Computed values

GFN1-xTB (tight binding) gives Cl substituting for Se (site 4 of 4) in TaW3S4Se4 (Cm) (1 in 8) a density of states within about 0.4 eV of the Fermi level of 0.287 states/eV per atom.